DFT (r2SCAN) run on Sc2AgGa2 (space group P4/mbm), (100) surface, thickness t = 13.4 Å finished: average nearest-neighbour interatomic distance = 2.693 Å, film thickness measured between the outermost atomic centers = 12.41 Å, shortest interatomic distance = 2.541 Å
DFT (r2SCAN) run on Sc6O5 (space group C2/m), neutral O monovacancy (V_O) (site 2 of 3), 33-atom host supercell finished: average outward relaxation of the first-neighbor shell around the defect = 0.015 Å, largest host-atom relaxation distance = 0.054 Å
r²SCAN+SOC run on LaZnGa3 (space group P-1), neutral Ga monovacancy (V_Ga) (5-fold site), 30-atom cell, chemical potentials of the pure elements (remark: doubtful: it includes the strain energy of another functional's geometry) finished: defect formation enthalpy ΔHf = 0.9 eV
DFT (r2SCAN) run on Si2Se (space group Cmcm) (remark: doubtful: it includes the strain energy of another functional's geometry) finished: E_form = -0.2 eV per atom
DFT (PBEsol) run on Ba2Ta2O7 (space group Cmcm), substitutional Sr on the Ba site (Sr_Ba) (12-fold site), 1 in every 8 substituted finished: substitution energy E_sub = 0.0 eV
DFT (PBEsol) run on MgHfNi4 (space group F-43m), neutral Ni antisite on the Mg site (Ni_Mg), 24-atom cell, chemical potentials of the pure elements finished: defect formation enthalpy ΔHf = 0.0 eV
DFT (r2SCAN) run on Ti7Fe5Co (space group Cm) (remark: doubtful) finished: magnetic moment = 0.5 μB/atom
DFT-LDA run on Fe2CrCSn (space group P4/mmm) finished: near-Fermi-level density of states (DOS, window half-width ≈ 0.4 eV) = 0.975 states/eV per atom, near-EF spin polarization = -19.36 %, largest single-site spin moment (m_max) = 1.199 μ_B